DFT results

Be8Ir16Si8H (No. 71) (without spin polarization) was studied in DFT-r2SCAN, where its mean atomic volume equals 11.6 Å³ per atom.

Within DFT-r2SCAN, L21 AlNbCo2 is found to have a mean atomic volume of 13.1 Å³ per atom.

MoZr4C4N (No. 194) was studied in DFT-r2SCAN, where its mean atomic volume equals 12.2 Å³ per atom.

Zn3Ni2Y (No. 191) was studied in DFT-PBEsol, where its mean atomic volume equals 14.8 Å³ per atom.

Within r2SCAN+rVV10, ZnY2Se4 (No. 62) is found to have a mean atomic volume of 27.0 Å³ per atom.

YRbSiS4 (No. 4) was studied in DFT-r2SCAN, where its mean atomic volume equals 25.9 Å³ per atom.

Mg7Hg8TcSe8S8 (R3m) was studied in DFT-r2SCAN, where its mean atomic volume equals 26.1 Å³ per atom.

TaTiN3 (No. 148) was studied in DFT-r2SCAN, where its mean atomic volume equals 11.0 Å³ per atom.

V7Si (No. 139) was studied in DFT-r2SCAN, where its mean atomic volume equals 13.1 Å³ per atom.

Ti13NiO28 (No. 12) was studied in r2SCAN+U, where its mean atomic volume equals 10.3 Å³ per atom.

Within HSE06+D3, GaZnPS (No. 160) is found to have a mean atomic volume of 19.5 Å³ per atom.

Within DFT-r2SCAN, FeNbGe2 (No. 55) is found to have a mean atomic volume of 14.7 Å³ per atom.